DFT results

Compound	Case	Functional	Remark	Log10 of the rate constant of crossing the barrier in s⁻¹ (from the adsorbed state, 100 °C)	Log10 of the rate constant of crossing the barrier in s⁻¹ (from the adsorbed state, 200 °C)	Log10 of the rate constant of crossing the barrier in s⁻¹ (from the adsorbed state, 300 °C)	Log10 of the rate constant of crossing the barrier in s⁻¹ (from the adsorbed state, 400 °C)
α-cristobalite SiO2(101) with 4.9 single silanols per nm²	reaction O-Sn(OMe)3* + H2O → O-Sn(OH)(OMe)2* + MeOH (co-reactant's ligand exchange; following O-H* + Sn(OMe)4 → O-Sn(OMe)3* + MeOH; the grafted Sn is bonded to one O and one OH of the surface), 1.63 nm² cell	transition-state theory on rev-vdW-DF2//r2SCAN+rVV10	r2SCAN+rVV10 missed its lab check on barriers; the products lie above the transition state	8.8	9.7	10.3	10.8